NH₅FeP₃O₁₀ in C2/c by r2SCAN+U → hole effective mass at 2° from the c axis 3.3 m_e, hole eff. mass (b direction) 7.3 m_e